DFT results

Within HISS, H_i in a-Ga-Sn-O (Ga:Sn = 1:1) (remark: a learned potential made the glass; not checked against measurements) is found to have a site-to-site spread (1σ) in the (+1/-1) defect level with only the hydride included in charge state -1 of 0.25 eV.
interstitial H in amorphous In-Ga-Zn oxide (In:Ga:Zn = 4:1:1) was studied in HISS (remark: a learned potential made the glass; not checked against measurements), where its site-to-site spread (1σ) in the (+1/-1) defect level with only the hydride included in charge state -1 equals 0.20 eV.